Simulation summary

We ran r2SCAN meta-GGA on YBa₂RbS₄ (#166) and found that its net moment is 0.00 μB per atom. We ran r2SCAN meta-GGA on PtCuLiO₂ (#63) and found that its net moment is 0.00 μB per atom. We ran r2SCAN meta-GGA on IrThSb (#189) and found that its net moment is 0.00 μB per atom. We ran r2SCAN+rVV10 on BiMgNa (#62) and found that its net moment is 0.00 μB per atom. We ran r2SCAN+rVV10 on Sr₂AtBrF₂ (#99) and found that its net moment is 0.00 μB per atom. We ran DFT (PBEsol) on HfAgF₅ (#82) and found that its net moment is 0.00 μB per atom. We ran r2SCAN+U on Li2CoIO6 (P-1) and found that its net moment is 0.00 μB per atom. We ran r2SCAN meta-GGA on AuLiO₂ (#12) and found that its net moment is 0.00 μB per atom. When Re₂WTi (#225) is calculated with r2SCAN meta-GGA, the net moment is 0.00 μB per atom. We ran r2SCAN+rVV10 on cesium tetrafluorooxovanadate(V) (#75) and found that its net moment is 0.00 μB per atom. When Zr₂CSe MAX phase is calculated with DFT (PBEsol), the net moment is 0.00 μB per atom. We ran r2SCAN meta-GGA on Sr2Pt2Al (Immm) and found that its net moment is 0.00 μB per atom. When monoclinic titanium niobate is calculated with r2SCAN meta-GGA, the net moment is 0.00 μB per atom. We ran DFT (PBE) on TaSn₂S₂ (#160) and found that its net moment is 0.00 μB per atom. When IrPSe (#31) is calculated with r2SCAN+rVV10, the net moment is 0.00 μB per atom. We ran r2SCAN meta-GGA on WO2 (Pbcn) and found that its net moment is 0.00 μB per atom.